First-principles data

We ran r²SCAN with half a core hole on a random O atom in amorphous indium gallium zinc oxide with an atomic ratio of In:Ga:Zn = 1:4:1 (defect-free) (remark: such values missed their lab check; a learned potential made the glass) and found that its normalized first moment of the O K-edge absorption spectrum over 528–548 eV (1 eV broadening, calibrated to the measured ZnO peak, 3-site average for O bound to 1 In, 2 Ga and 1 Zn) is 538.98 eV and its normalized first moment of the O K-edge absorption spectrum over 528–548 eV (1 eV broadening, calibrated to the measured ZnO peak, 4-site average for O bound to 1 In, 1 Ga and 1 Zn) is 539.00 eV.
We ran r²SCAN with a full core hole on a hydroxyl's O at interstitial H (charge +1) in amorphous indium gallium zinc oxide with an atomic ratio of In:Ga:Zn = 3:1:1 (remark: such values missed their lab check; a learned potential made the glass; some sites aren't minima in HSE06; some sites include a lasting rearrangement of the glass) and found that its centroid of the O K-edge X-ray absorption spectrum between 528 and 548 eV, broadened by 1 eV, aligned to the experimental peak of ZnO and averaged over 32 sites is 539.33 eV, its lowest O K-edge XAS centroid among 32 sites (528–548 eV window, 1 eV broadening, aligned to the experimental peak of ZnO) is 538.78 eV, its max E_centroid across 32 sites for O K-edge XAS (528–548 eV, 1 eV broadening, calibrated on the measured ZnO peak) is 539.94 eV, its 1σ width of the distribution of O K-edge spectral centroids over 32 absorbing sites is 0.26 eV, its site-averaged O K-edge NEXAFS centroid for the 5 atoms with a first coordination shell of 2 In and 1 Zn (528–548 eV window, 1 eV broadening, calibrated to the experimental peak position of ZnO) is 539.36 eV and its centre of gravity of the oxygen K-edge absorption spectrum over 528–548 eV, with 1 eV broadening and calibration to the measured peak of ZnO, averaged across the 13 sites with 3 In as bonded neighbours is 539.26 eV.
When a random O atom in amorphous indium gallium zinc oxide with an atomic ratio of In:Ga:Zn = 1:3:6 (defect-free) is calculated with r²SCAN with half a core hole (remark: such values missed their lab check; a learned potential made the glass), the site-averaged O K-edge NEXAFS centroid for the 8 atoms with a first coordination shell of 2 Ga and 1 Zn (528–548 eV window, 1 eV broadening, calibrated to the experimental peak position of ZnO) is 539.10 eV, the site-averaged O K-edge NEXAFS centroid for the 3 atoms with a first coordination shell of 2 Ga and 2 Zn (528–548 eV window, 1 eV broadening, calibrated to the experimental peak position of ZnO) is 538.96 eV, the site-averaged O K-edge NEXAFS centroid for the 9 atoms with a first coordination shell of 1 Ga and 2 Zn (528–548 eV window, 1 eV broadening, calibrated to the experimental peak position of ZnO) is 539.04 eV, the site-averaged O K-edge NEXAFS centroid for the 9 atoms with a first coordination shell of 1 Ga and 3 Zn (528–548 eV window, 1 eV broadening, calibrated to the experimental peak position of ZnO) is 539.06 eV, the site-averaged O K-edge NEXAFS centroid for the 3 atoms with a first coordination shell of 1 In and 2 Ga (528–548 eV window, 1 eV broadening, calibrated to the experimental peak position of ZnO) is 539.00 eV and the normalized first moment of the O K-edge absorption spectrum over 528–548 eV (1 eV broadening, calibrated to the measured ZnO peak, 6-site average for O bound to 1 In, 1 Ga and 1 Zn) is 538.73 eV.
When the O atom (of those within 4 Å) whose 1s level changes most at an O vacancy (charge +2) in amorphous In-Zn oxide (In:Zn = 1:2) is calculated with LAK with a full core hole on r²SCAN geometries (remark: such values missed their lab check; a learned potential made the glass; some sites aren't minima in HSE06; some sites include a lasting rearrangement of the glass), the site-averaged O K-edge NEXAFS centroid for the 3 atoms with a first coordination shell of 2 In and 1 Zn (528–548 eV window, 1 eV broadening, calibrated to the experimental peak position of ZnO) is 538.38 eV, the site-averaged O K-edge NEXAFS centroid for the 8 atoms with a first coordination shell of 2 In and 2 Zn (528–548 eV window, 1 eV broadening, calibrated to the experimental peak position of ZnO) is 538.27 eV, the site-averaged O K-edge NEXAFS centroid for the 10 atoms with a first coordination shell of 1 In and 3 Zn (528–548 eV window, 1 eV broadening, calibrated to the experimental peak position of ZnO) is 538.36 eV, the centre of gravity of the oxygen K-edge absorption spectrum over 528–548 eV, with 1 eV broadening and calibration to the measured peak of ZnO, averaged across the 5 sites with 4 Zn as bonded neighbours is 538.41 eV, the shift in the O K-edge absorption threshold from that of the same atom with no defect, average of 31 sites is -0.24 eV and the O K-edge absorption onset shift relative to the same atom without the defect, minimum over 31 sites is -1.23 eV.
When the O atom (of those within 4 Å) whose 1s level changes most at an O vacancy (charge 0) in amorphous In-Ga-Zn oxide (In:Ga:Zn = 3:1:2) is calculated with LAK with a full core hole on r²SCAN geometries (remark: such values missed their lab check; a learned potential made the glass; some sites may ionize in a larger cell; some sites include a lasting rearrangement of the glass), the centroid of the O K-edge X-ray absorption spectrum between 528 and 548 eV, broadened by 1 eV, aligned to the experimental peak of ZnO and averaged over 24 sites is 538.45 eV, the lowest O K-edge XAS centroid among 24 sites (528–548 eV window, 1 eV broadening, aligned to the experimental peak of ZnO) is 538.12 eV, the max E_centroid across 24 sites for O K-edge XAS (528–548 eV, 1 eV broadening, calibrated on the measured ZnO peak) is 538.98 eV, the 1σ width of the distribution of O K-edge spectral centroids over 24 absorbing sites is 0.21 eV, the site-averaged O K-edge NEXAFS centroid for the 5 atoms with a first coordination shell of 3 In and 1 Zn (528–548 eV window, 1 eV broadening, calibrated to the experimental peak position of ZnO) is 538.44 eV and the normalized first moment of the O K-edge absorption spectrum over 528–548 eV (1 eV broadening, calibrated to the measured ZnO peak, 5-site average for O bound to 1 In, 1 Ga and 2 Zn) is 538.46 eV.
We ran r²SCAN with half a core hole on the O atom (of those within 4 Å) whose 1s level changes most at an O vacancy (charge +2) in amorphous indium gallium zinc oxide with an atomic ratio of In:Ga:Zn = 2:3:1 (remark: such values missed their lab check; a learned potential made the glass; some sites include a lasting rearrangement of the glass) and found that its site-averaged O K-edge NEXAFS centroid for the 8 atoms with a first coordination shell of 2 In and 1 Ga (528–548 eV window, 1 eV broadening, calibrated to the experimental peak position of ZnO) is 538.70 eV, its normalized first moment of the O K-edge absorption spectrum over 528–548 eV (1 eV broadening, calibrated to the measured ZnO peak, 5-site average for O bound to 2 In, 1 Ga and 1 Zn) is 538.39 eV, its site-averaged O K-edge NEXAFS centroid for the 7 atoms with a first coordination shell of 1 In and 2 Ga (528–548 eV window, 1 eV broadening, calibrated to the experimental peak position of ZnO) is 538.89 eV, its normalized first moment of the O K-edge absorption spectrum over 528–548 eV (1 eV broadening, calibrated to the measured ZnO peak, 4-site average for O bound to 1 In, 2 Ga and 1 Zn) is 538.93 eV, its shift in the O K-edge absorption threshold from that of the same atom with no defect, average of 36 sites is -0.07 eV and its O K-edge absorption onset shift relative to the same atom without the defect, minimum over 36 sites is -1.24 eV.